First-principles data

compound	symmetry	system	functional	remark	result
HgCd$_2$MgS$_4$	I$\bar{4}$2m	ε$_{biax}$ = +1% in the (001) plane, all other strains zero	PBEsol+D3(BJ)	-	theoretical band gap 0.99 eV
AlAgGe	F$\bar{4}$3m	-	DFT-PBEsol	-	electronic DOS in a window of about ±0.2 eV centered on the Fermi energy 0.234 states/eV per atom; mean Fermi velocity ⟨v$_F$⟩ 8.348 10⁵ m/s; stiffness matrix element C11 82.86 GPa; stiffness matrix element C12 75.50 GPa; stiffness matrix element C44 -2.24 GPa
V2Mo	I4/mmm	-	vdW-DF-cx	doubtful: it includes the strain energy of another functional's geometry	formation enthalpy -0.09 eV atom⁻¹
LaRuCoB2	I-4m2	-	PET-OMat-S (machine-learned potential)	-	cell volume per atom 14.6 Å³/atom
ditin trioxide	C2/m	ε$_{biax}$ = +2% in the (001) plane, all other strains zero	DFT (LDA)	-	strain-induced change in total energy 6.619 meV atom⁻¹; direction-averaged in-plane stress σ$_{ip}$ (positive for tension) 3.398 GPa
Al$_2$ZnAgY	I4mm	-	DFT-r2SCAN	-	bulk resistivity × MFP, c direction 14.23 10⁻¹⁶ Ω m²
Ti2Nb3CN4	P-6m2	-	DFT-PBEsol	without LO-TO splitting	highest-frequency Γ mode without LO–TO splitting 655 cm^-1
Cd2MgS2Te	I-4m2	-	r²SCAN+rVV10	-	theoretical band gap 1.43 eV
InMnAgTe$_3$	P1	(100) plane strained biaxially by +1.5%	DFT-r2SCAN	-	max. Γ phonon freq. (computed cell) 191.4 cm^-1; maximum site-projected spin moment 4.477 Bohr magnetons; strain-induced change in total energy 2.268 meV atom⁻¹; direction-averaged in-plane stress σ$_{ip}$ (positive for tension) 0.730 GPa
Cu$_2$Ca$_2$SbAs	Imma	-	DFT-HSE06	-	CaCuAs–CaCuSb mixing energy (P4/nmm endmembers as reference) 14.72 meV atom⁻¹
Hf4C2AsSe	P-6m2	-	PET-MAD-S 1.6 (machine-learned potential)	-	cell volume per atom 15.7 Å³/atom
ZnHgMg$_2$Te$_2$Se$_2$	Pmm2	-	DFT-PBEsol	-	average electron effective mass 0.10 m_0